DFT results

r2SCAN+rVV10 gives a 2-atom Ag cluster on hydroxylated α-Al$_{2}$O$_{3}$(0001), with 15.3 bridging OH per nm² (most stable isomer not lying flat on the surface) a minimum Ag–Ag distance within the cluster of 2.52 Å, a closest contact with a surface O atom of 2.23 Å, a net atomic charge summed over the cluster, Bader method of -0.06 e, a total Hirshfeld spin moment of the cluster of 0.0 μB and a cluster–substrate binding energy excluding the relaxation of the detached cluster (positive = bound) of 1.09 eV.
r2SCAN+rVV10//rev-vdW-DF2 gives CHCHCHCCH adsorbate on CoSi$_{2}$(111), Si-terminated (remark: the same calculation in rev-vdW-DF2 missed its lab check) a formation energy relative to CH$_{4}$(g) and H$_{2}$(g) of 5.93 eV.
DD-PBE0 on HSE06 geometries predicts that a Ge-site vacancy adjacent to an interstitial F atom in zinc-blende Si$_{0.5}$Ge$_{0.5}$ (an ordered alloy, charge -1, spin 1, about Cs symmetry, nucleus: Si with 4 Ge at 2.40 to 2.42 Å, 2.42 Å from the atom with the most spin, mean of 2 alike, the lower in isotropic coupling's size of 2 such) (remark: the isotropic part lacks core polarization) has a ²⁹Si Fermi contact term of -9.90 MHz and an A$_{dip}$(²⁹Si) (A∥ = A$_{iso}$ + 2A_dip) of -2.56 MHz.
PBEsol on rescaled r2SCAN geometries gives a free-standing (100) slab, 3.08 nm thick, of Ir (#225) (16 atomic layers thick, [001] transport direction, T = 300 K) (remark: not checked against measurements) a ballistic conductance per unit width G/W of 68.3 G₀/nm, a ballistic conductance normalised to cross-sectional area of 1.73 ×10¹⁵ S/m², a (G$_{bal}$/A)/(G$_{bal}$/A)_bulk of 0.839 and a fraction of bulk conductivity at the same constant scattering time of 0.700.
HISS + one-dimensional multiphonon theory with HSE06 coupling predicts that a S-for-O substitution in MgO (total magnetic moment 0 μB for q = +2 and 1 μB for q = +1) (remark: a lower electronic state was found; one vibration describes it poorly; such values missed their lab check badly, and real capture can be far faster) has a hole trapping cross-section at 300 K, direct multiphonon mechanism, trap charge +1 before capture of 1.8e-23 cm².
r2SCAN+rVV10//rev-vdW-DF2 gives the reaction SiH2F* → SiHF* + H* on Si-terminated C49-TiSi2(021) (axes a < c < b) (remark: not checked against measurements) a surface reaction energy ΔE, each adsorbate in its own cell of -0.25 eV.
rev-vdW-DF2 gives P in place of one Si atom 4.2 Å below the Si-terminated MnP-type RhSi(011) surface (axes b < a < c) a height of P relative to the top atomic plane of the clean surface of -4.23 Å, a Δr(P) relative to the lattice site of 0.06 Å, a P–Rh NN distance of 2.37 Å, a P–Si NN distance of 2.70 Å, a net Bader charge of P of -0.02 e and a maximum displacement of the host atoms of 0.08 Å.
r2SCAN+rVV10 predicts that the reaction O-H* + MoO2Cl2 → O-MoO2Cl* + HCl at a full inhibitor layer of butyltrihydroxysilane (bound by Si(nBu)(OH)3 + H* → SiC4H11O2* + H2O; 2.8 per nm²) on amorphous SiO$_{2}$ with 4.1 OH/nm² (simulation cell cross-section 1.45 nm²) (remark: not checked against measurements; an unconfirmed saddle; one patch of a glass that a learned potential made; the slab has a lower form) has an apparent activation energy relative to the separated reactants of 0.25 eV and a ΔE‡ (from the adsorbed state) of 1.31 eV.
PBE0-D3(BJ)//ωB97X-D3(BJ) gives the gas-phase dissociative electron attachment e⁻ + SiHFBrI → SiFBrI + H⁻ (remark: not checked against measurements) a thermodynamic energy threshold E$_{thr}$ at 0 K of 3.01 eV.
RPBE + defect scattering theory predicts that substitutional S in W (#229) (remark: spin-orbit coupling would change it) has a Δρ$_{0}$/c in the dilute limit of 9.67 μΩ cm per at.%.
HSE06 (partly with r2SCAN force constants) + T-matrix and Boltzmann transport predicts that Pd on C's site in C (Fd-3m) (charge +1, 1 unpaired electron, no free-carrier scattering, 1e20 defects/cm³) (remark: the same calculation in r2SCAN missed its lab check on dopants that give free carriers; leaves out scattering by the defect's spin or reorientation; rough, as its spin state depends on the k-points) has a κ$_{lat}$ at 300 K with the defects modeled as pure mass disorder of 582 W/mK and a κ$_{lat}$ at 300 K with the defect modeled as a pure force-constant perturbation of 546 W/mK.
r2SCAN meta-GGA gives an In atom (bonded to 5 O; 3.61 Å from the defect) at interstitial H (charge -1; as H on metal; nearest metals Zn at 1.7 Å, In at 1.9 Å, In at 2.9 Å, Zn at 3.1 Å and In at 3.5 Å) in amorphous In-Ga-Zn oxide (In:Ga:Zn = 5:1:3) (remark: not checked against measurements; a learned potential made the glass; usually not the lowest form at this charge; includes a lasting rearrangement of the glass; without the cell's charged background, about 0.2 eV higher per unit of positive charge; with the core hole its sign may differ) an In 1s XPS binding energy shift (initial-state approximation) referenced to the mean of all In sites in the defect-free film of 0.31 eV and an initial-state indium 1s core-electron binding energy minus that of the same atom without the defect of 0.12 eV.